DFT results

## amorphous SiO2 at an OH density of 4.1 per nm² on which Ru(cymene)(chd) has bound as O-Ru(cymene)(chd·H)* by taking H from a surface O-H*, reaction Ru(cymene)(chd·H)* + H2 → Ru(chd·H)(H2)* + cymene (with further changes of bonds), 1.45 nm² cell, gas at 10 Pa
transition-state theory on optB88-vdW//r2SCAN+rVV10 results
remark: not checked against measurements; a lower path may exist; one patch of a glass that a learned potential made; other bonds change too; the precursor's own reaction is doubtful; the saddle covers only part of the step; the slab has a lower form; with estimated vibrations
common logarithm of the net per-site reaction rate in s⁻¹ at 150 °C, competition from other reactions ignored: -11.5
common logarithm of the net per-site reaction rate in s⁻¹ at 250 °C, competition from other reactions ignored: -7.9
common logarithm of the net per-site reaction rate in s⁻¹ at 350 °C, competition from other reactions ignored: -5.6
common logarithm of the net per-site reaction rate in s⁻¹ at 450 °C, competition from other reactions ignored: -4.1

## bare W-terminated (0001) WC, MoO2Cl2 adsorbed on a full inhibitor layer of (dimethylamino)trimethylsilane (bound by SiMe3(NMe2) → SiC4H12N* + CH3*; 1.1 per nm²), 0.88 nm² cell, gas at 10 Pa
transition-state theory on rev-vdW-DF2//r2SCAN+rVV10 results
remark: not checked against measurements; with estimated vibrations
lg θeq for molecular adsorption at 400 °C, with no reactions considered: 0.0

## pristine Ru(0001), reaction CoCp2 → C10H9Co* + H* (by C-H scission; CoCp2 = bis(cyclopentadienyl)cobalt) at a full inhibitor layer of acetic acid (bound by AcOH → C2H3O2* + ½ H2; 7.6 per nm²), less one molecule per cell,, 1.57 nm² cell
optB88-vdW//r2SCAN+rVV10 results
remark: not checked against measurements
transition-state energy referenced to the reactants at infinite separation: 1.67 eV
activation barrier from the adsorbed state: 2.22 eV
ΔETS = ETS(with inhibitor) − ETS(without inhibitor), best site on each surface: 2.95 eV
reaction energy to the adsorbed products, relative to the separated reactants: 1.55 eV

## clean (100)-oriented TiN surface, reaction TiI4 → TiI3* + I* at a full inhibitor layer of aniline (bound by aniline → C6H6N* + ½ H2; 4.5 per nm²), less one molecule per cell,, 1.78 nm² cell
optB88-vdW//r2SCAN+rVV10 results
remark: not checked against measurements
reaction energy to the adsorbed products, relative to the separated reactants: -1.07 eV

## amorphous Si2N2O with 1.7 NH2, 3.4 OH and 3.4 NH per nm², reaction N-H* + Ru(PhEt)(Et-chd) → N-Ru(Et-chd)(PhEt·H)* (Ru(PhEt)(Et-chd) = (1-ethyl-1,4-cyclohexadiene)(ethylbenzene)ruthenium), 1.18 nm² cell
r2SCAN+rVV10 results
remark: its edge-sharing tetrahedra may be unusually reactive; one patch of a glass that a learned potential made; the slab has a lower form
length of the H-C bond created by the reaction, measured in the product: 1.19 Å
length of the Ru-N bond created by the reaction, measured in the product: 2.23 Å

## amorphous TiO2 (4.1 OH/nm²) after O-H* + RuCp2 → O-Ru(C5H5)* + CpH, reaction Ru(C5H5)* + H2 → RuH* + CpH, 1.46 nm² cell
rev-vdW-DF2//r2SCAN+rVV10 results
remark: not checked against measurements; a higher saddle may lie on the way; includes a rearrangement of the surface; one patch of a glass that a learned potential made; the adsorbed and transition states count from slightly different forms of the surface; the reference surface relaxed to a lower form
activation barrier from the adsorbed state: 1.27 eV

## amorphous Ta2O5 with 4.7 OH per nm² on which Ru(chd)(CO)3 has adsorbed as Ru(chd)(CO)2* with release of CO, reaction Ru(chd)(CO)2* + H2 → Ru(chd)(CO)2(H2) (which leaves the surface), 1.27 nm² cell, gas at 10 Pa
transition-state theory on rev-vdW-DF2//r2SCAN+rVV10 results
remark: not checked against measurements; one patch of a glass that a learned potential made; the precursor's own reaction is doubtful; the saddle may be that of another motion; the slab has a lower form
common logarithm of the net per-site reaction rate in s⁻¹ at 150 °C, competition from other reactions ignored: -1.7
common logarithm of the net per-site reaction rate in s⁻¹ at 250 °C, competition from other reactions ignored: -0.6
common logarithm of the net per-site reaction rate in s⁻¹ at 350 °C, competition from other reactions ignored: 0.3
common logarithm of the net per-site reaction rate in s⁻¹ at 450 °C, competition from other reactions ignored: 0.9

## amorphous MoO3 with 4.1 OH per nm² (a model of molybdenum's native oxide), reaction O-H* + Hf(MeCp)2Me2 → O-Hf(MeCp)Me2* + MeCpH (Hf(MeCp)2Me2 = dimethylbis(methylcyclopentadienyl)hafnium), 1.46 nm² cell, gas at 10 Pa
transition-state theory on r2SCAN+rVV10 results
remark: this method missed its lab check on sticking probabilities; an upper limit; from a constrained structure, not a true saddle; one patch of a glass that a learned potential made; with estimated vibrations
common logarithm of the net per-site reaction rate in s⁻¹ at 150 °C, competition from other reactions ignored: -2.0
common logarithm of the net per-site reaction rate in s⁻¹ at 250 °C, competition from other reactions ignored: -1.9
common logarithm of the net per-site reaction rate in s⁻¹ at 350 °C, competition from other reactions ignored: -1.9
common logarithm of the net per-site reaction rate in s⁻¹ at 450 °C, competition from other reactions ignored: -1.8

## amorphous HfO2 with 6.7 OH per 100 Å² of surface, reaction [C6H5N]H* + ZrCp(NMe2)3 → [C6H5N]Zr(C5H5)(NMe2)2* + HNMe2 (ZrCp(NMe2)3 = (cyclopentadienyl)tris(dimethylamido)zirconium) at a full inhibitor layer of aniline (bound by aniline + OH* → C6H6N* + H2O; 4.2 per nm²), 1.19 nm² cell, gas at 10 Pa
transition-state theory on optB88-vdW//r2SCAN+rVV10 results
remark: not checked against measurements; from a constrained structure, not a true saddle; one patch of a glass that a learned potential made; with estimated vibrations
log10 k_fwd (k_fwd in s⁻¹, adsorbed reactant) at 250 °C: -24.2

## TiN(111), with a full layer of NH in the places of the next N versus amorphous Si3N4 with 4.3 NH2 and 4.3 NH per nm², initial uptake of MoF6 with no inhibitor, precursor at 10 Pa
transition-state theory on rev-vdW-DF2//r2SCAN+rVV10 (no better than guessing on published processes) results
remark: this method missed its lab check on sticking probabilities; first steps on ideal surfaces, not a film's selectivity; one patch of a glass that a learned potential made; the limits are for a further step that takes 1 s or no time; the slab has a lower form; this approach missed its lab check on selectivity; uptake on NH-covered TiN may be too high
lower limit of log10 of the uptake rate on NH-covered TiN over that on Si3N4 (250 °C): -3.3
lower limit of log10 of the uptake rate on NH-covered TiN over that on Si3N4 (400 °C): -2.3
upper limit of log10 of the uptake rate on NH-covered TiN over that on Si3N4 (250 °C): 2.2
upper limit of log10 of the uptake rate on NH-covered TiN over that on Si3N4 (400 °C): 2.9

## non-crystalline Si3N4 with 4.3 surface NH2 and 4.3 surface NH per square nanometer, reaction [C2H5S2]* + Ru(tmm)(CO)3 → [C2H5S2]Ru(tmm)(CO)2* + CO (Ru(tmm)(CO)3 = tricarbonyl(trimethylenemethane)ruthenium) at a full inhibitor layer of 1,2-ethanedithiol (bound by ethanedithiol + NH2* → C2H5S2* + NH3; 3.4 per nm²), 1.16 nm² cell
r2SCAN+rVV10 results
remark: not checked against measurements; an unconfirmed saddle; its edge-sharing tetrahedra may be unusually reactive; one patch of a glass that a learned potential made; the reference layer relaxed to a lower form; the slab has a lower form
transition-state energy referenced to the reactants at infinite separation: 1.17 eV

## bare cubic-phase TaN(100) with a distortion, MoCl5 adsorbed on a full inhibitor layer of 3-hexyne (bound by hexyne → C6H9* + ½ H2; 3.2 per nm²), less one molecule per cell,, 1.54 nm² cell
transition-state theory on r2SCAN+rVV10 results
remark: not checked against measurements; its electronic state is in doubt; the ideal slab's distortion is peculiar to this cell; with estimated vibrations
Arrhenius activation energy of molecular desorption at 400 °C: 6.39 eV
log10 of the pre-exponential for desorption of the adsorbed molecule without reaction, in s⁻¹, at 400 °C: 19.6
log10 of the molecular desorption rate constant in s⁻¹ at 250 °C: -42.0
log10 of the molecular desorption rate constant in s⁻¹ at 400 °C: -28.2
log10 of the molecular desorption rate constant in s⁻¹ at 550 °C: -19.5

## bare W(110), reaction HfCp(OMe)3 → C8H13HfO3* + H* (by C-H scission; HfCp(OMe)3 = (cyclopentadienyl)trimethoxohafnium) at a full inhibitor layer of butanethiol (bound by BuSH → C4H9S* + ½ H2; 6.1 per nm²), less one molecule per cell,, 1.48 nm² cell
r2SCAN+rVV10 results
remark: an unconfirmed saddle; the inhibitors move aside, over an unknown barrier; the reference layer relaxed to a lower form
Bader charge of the reacting C atom at the transition state: -0.47 e
Bader charge of the reacting H atom at the transition state: -0.06 e

## wurtzite-type CoO(0001) surface with a bridging OH coverage of 5.7 nm⁻² (model of the native oxide of Co), reaction Ru(tmm)(CO)3 → C7H5O3Ru* + H* (by C-H scission, and then H2O leaves to the gas; Ru(tmm)(CO)3 = tricarbonyl(trimethylenemethane)ruthenium) at a full inhibitor layer of aniline (bound by aniline + OH* → C6H6N* + H2O; 3.6 per nm²), less one molecule per cell,, 1.40 nm² cell, gas at 10 Pa
transition-state theory on HSE06-D3(BJ)//r2SCAN+rVV10 results
remark: not checked against measurements; an unconfirmed saddle; with estimated vibrations
activation energy of the reaction from the adsorbed state, from the local Arrhenius slope at 250 °C: 1.04 eV
log10 k_fwd (k_fwd in s⁻¹, adsorbed reactant) at 250 °C: 1.9
log10 of the reaction probability per surface collision at 250 °C: -10.3

## pristine Co(0001), reaction Ru(cymene)(chd) → Ru(cymene)* + chd* (Ru(cymene)(chd) = (1,3-cyclohexadiene)(p-cymene)ruthenium), 1.47 nm² cell, gas at 10 Pa
transition-state theory on rev-vdW-DF2//r2SCAN+rVV10 results
remark: this method missed its lab check on sticking probabilities; a lower, reacted state exists
common logarithm of the net per-site reaction rate in s⁻¹ at 150 °C, competition from other reactions ignored: 1.7
common logarithm of the net per-site reaction rate in s⁻¹ at 250 °C, competition from other reactions ignored: 1.2
common logarithm of the net per-site reaction rate in s⁻¹ at 350 °C, competition from other reactions ignored: 0.8
common logarithm of the net per-site reaction rate in s⁻¹ at 450 °C, competition from other reactions ignored: 0.6

## disordered RuO2 layer on Ru(0001), with 3.8 OH per nm² (a model of ruthenium's native oxide), reaction O-H* + Ru(EtCp)2 → O-Ru(EtCp)* + EtCpH (Ru(EtCp)2 = bis(ethylcyclopentadienyl)ruthenium) at a full inhibitor layer of acetylacetone (enol) (bound by Hacac + OH* → C5H7O2* + H2O; 2.5 per nm²), less one molecule per cell,, 1.57 nm² cell
optB88-vdW//r2SCAN+rVV10 results
remark: not checked against measurements; its electronic state is in doubt; one patch of a glass that a learned potential made
reaction energy to the adsorbed products, relative to the separated reactants: 0.05 eV
reaction energy between isolated reactants and isolated products: 0.63 eV

## amorphous Al2O3 with 7.2 OH per 100 Å² of surface, reaction O-H* + MoO2Cl2 → O-MoO2Cl* + HCl at a full inhibitor layer of trimethoxy(phenyl)silane (bound by SiPh(OMe)3 + H* → SiC8H11O2* + CH4O; 1.8 per nm²), less one molecule per cell,, 1.11 nm² cell
r2SCAN+rVV10 results
remark: one patch of a glass that a learned potential made; the slab has a lower form
Bader charge of the reacting O atom at the transition state: -1.31 e
Bader charge of the reacting H atom at the transition state: 0.52 e
Bader charge of the reacting Mo atom at the transition state: 2.58 e
Bader charge of the reacting Cl atom at the transition state: -0.61 e

## pristine Mo(110), reaction [C8H17O3P]H* + MoCl5 → [C8H17O3P]MoCl4* + HCl at a full inhibitor layer of octylphosphonic acid (bound by OctPO3H2 → PC8H18O3* + ½ H2; 5.9 per nm²), less one molecule per cell,, 1.54 nm² cell
r2SCAN+rVV10 results
remark: not checked against measurements; the reference layer relaxed to a lower form
reaction energy between isolated reactants and isolated products: 0.02 eV

## hydroxylated monoclinic ZrO2(-111), with 4.5 bridging OH per nm², carrying the product of O-H* + Ru(dmpd)2 → O-Ru(dmpd)* + Hdmpd, reaction Ru(dmpd)* + H2 → RuH* + Hdmpd, 1.33 nm² cell
ωB97M-V//r2SCAN+rVV10 results
remark: not checked against measurements; includes a rearrangement of the surface; the precursor's own reaction is doubtful
activation barrier from the adsorbed state: 1.02 eV

## amorphous InGaZnO4 with 6.9 OH per nm², reaction O-[C3H9Si]* + HfCl4 → O-HfCl3* + [C3H9Si]Cl at a full inhibitor layer of (dimethylamino)trimethylsilane (bound by SiMe3(NMe2) + H* → SiC3H9* + C2H7N; 3.4 per nm²), less one molecule per cell,, 1.16 nm² cell, gas at 10 Pa
transition-state theory on optB88-vdW//r2SCAN+rVV10 results
remark: not checked against measurements; one patch of a glass that a learned potential made; the slab has a lower form; with estimated vibrations
log10 k_fwd (k_fwd in s⁻¹, adsorbed reactant) at 250 °C: 0.4

## Cu2O(100) with 5.6 bridging OH per nm² (a model of copper's native oxide), carrying the product of O-H* + MoOF4 → O-MoOF3* + HF, H2 adsorbed, 1.43 nm² cell
rev-vdW-DF2//r2SCAN+rVV10 results
remark: not checked against measurements; the precursor's own reaction is doubtful
molecular adsorption energy (negative if bound): -0.07 eV

## bare Cu(111), reaction [C7H5O2]* + HfCl4 → Cl* + [C7H5O2]HfCl3* at a full inhibitor layer of benzoic acid (bound by PhCOOH → C7H5O2* + ½ H2; 5.4 per nm²), 1.48 nm² cell, gas at 10 Pa
transition-state theory on optB88-vdW//r2SCAN+rVV10 results
remark: not checked against measurements; a chelated product may be lower; an inhibitor lifts off the surface, over an unknown barrier; from a constrained structure, not a true saddle; includes a rearrangement of the surface; the top may be a constrained point on the way into the layer; with estimated vibrations
common logarithm of the net per-site reaction rate in s⁻¹ at 150 °C, competition from other reactions ignored: -16.3
common logarithm of the net per-site reaction rate in s⁻¹ at 250 °C, competition from other reactions ignored: -12.9
common logarithm of the net per-site reaction rate in s⁻¹ at 350 °C, competition from other reactions ignored: -10.6

## amorphous WO3 with 4.1 OH per nm² (a model of tungsten's native oxide), reaction [C4H9O3P]H* + MoO2Cl2 → [C4H9O3P]MoO2Cl* + HCl at a full inhibitor layer of butylphosphonic acid (bound by BuPO3H2 + OH* → PC4H10O3* + H2O; 1.4 per nm²), less one molecule per cell,, 1.46 nm² cell, gas at 10 Pa
transition-state theory on r2SCAN+rVV10 results
remark: not checked against measurements; a chelated product may be lower; a lower path may exist; from a constrained structure, not a true saddle; one patch of a glass that a learned potential made; the products lie above the transition state; the separated products may be too high; with estimated vibrations
common logarithm of the net per-site reaction rate in s⁻¹ at 250 °C, competition from other reactions ignored: -0.4
common logarithm of the net per-site reaction rate in s⁻¹ at 400 °C, competition from other reactions ignored: 0.3
common logarithm of the net per-site reaction rate in s⁻¹ at 550 °C, competition from other reactions ignored: 0.6

## Si0.5Ge0.5(100) terminated with OH on the Si atom and H on the Ge atom of every dimer, on alternate sides of the row, MoOCl4 adsorbed, 1.22 nm² cell
HSE06-D3(BJ)//r2SCAN+rVV10 results
remark: not checked against measurements; an electron probably moves on adsorption; one random arrangement of the alloy
molecular adsorption energy (negative if bound): -1.96 eV